First-principles data

| crystal | symmetry | case | method | remark | result |
|---|---|---|---|---|---|
| bare monoclinic-phase ZrO2 (-111) substrate | - | surface Zr atom (bonded to 6 O, and to F of the adsorbate; 1.3 Å below the adsorbate-free surface's top heavy atom; one of 2 alike) beside intact adsorbed BF3, 0.75 nm⁻² coverage | r²SCAN+rVV10 | - | shortest bond length Zr-O 2.10 Å; longest bond length Zr-O 2.20 Å; bond length Zr-F (to the adsorbate) 2.26 Å |
| amorphous In-Ga oxide (In:Ga = 1:1) | - | O atom (neighbours Ga at 1.98 Å (which has 5 O), In at 2.15 Å (6 O), In at 2.17 Å (6 O), In at 2.25 Å (5 O); 2.03 Å from the defect) at an O vacancy holding one H (charge +1; as H on metal; the missing O was bonded to 2 In and 2 Ga; nearest metals Ga at 1.6 Å, In at 2.2 Å, In at 2.3 Å, Ga at 2.6 Å and Ga at 3.6 Å) | r²SCAN ΔSCF | not checked against measurements; a learned potential made the glass; without the cell's charged background, about 0.2 eV higher per unit of positive charge | core-level O 1s binding-energy shift (relative to its element's mean in the defect-free film) 0.01 eV |
| tetragonal SrTiO3 | I4/mcm | Hg on Ti's site, net spin 0 μB at charge 0 and 1 μB at charge -1, in a metastable form at charge 0 | DD-r²SCAN | one charge is never the lowest (negative U); depends on the cell's size; may include a distortion of the host itself | mass-weighted displacement ΔQ between the charge states (0/-1) 2.44 amu^½ Å; largest displacement of an atom between the charge states (0/-1) 0.20 Å |
| GaAlSb2 | P-4m2 | Y on Ga's site, an ordered alloy, with the pure elements as reservoirs | HSE06 | a hybrid suits this metal reservoir poorly; not checked against measurements | formation energy with Fermi level in mid gap -0.15 eV; most stable charge with Fermi level in mid gap 0.00 e; formation energy with Fermi level at valence band top (charge 0) -0.15 eV |